Simulation summary

According to r2SCAN on r2SCAN+rVV10 geometries, a surface Hf atom (bonded to 6 O, and to F of the adsorbate; 3.3 Å below the adsorbate-free surface's top heavy atom; one of 2 alike) beside reacted F2 (split into 2 × F (on Hf)) on a-HfO2 with OH coverage of 6.7 nm⁻² (θ = 0.84 nm⁻²) (remark: one small patch, and a learned potential made the glass; other products may be lower) has a Q_Bader of Hf (ground state) of 2.64 e, a final-state partial charge on Hf from Bader analysis, including the charge of the core hole of 2.79 e and a CLS_max − CLS_min for Hf 4f7/2 over like atoms (initial state) of 0.25 eV.